reaction PhEt* + O* → cyclo[C(CHCH3)CHCHCHCHCH]* + OH* on Mo(321), PhEt: ethylbenzene; RPBE//rev-vdW-DF2; activation energy relative to the separately adsorbed reactants: 1.26 eV
reaction tmm* + O* → CH2C(CH)CH2* + OH* on Ru(0001), tmm: trimethylenemethane; RPBE//rev-vdW-DF2; activation energy relative to the separately adsorbed reactants: 1.97 eV